DFT results

rev-vdW-DF2//r2SCAN+rVV10 predicts that the etch step (*O)3Si(NH2) + HF(g) + H2O(g) → (*O)2SiF(NH2) + *OH + H2O(g) (HF breaking the Si-O back bond, with H2O as the proton's relay) on α-cristobalite SiO2(101) with 4.9 single silanols per nm² (1.63 nm² cell) (remark: not checked against measurements) has a total adsorption energy of the two co-adsorbed reactants (negative for exothermic adsorption) of -1.25 eV, a ΔE (separated reactants → separated products) of 0.33 eV, an overall reaction energy at the best site identified (reactants and products both separated) of -0.37 eV and a reaction energy from separated reactants to adsorbed products of -0.15 eV.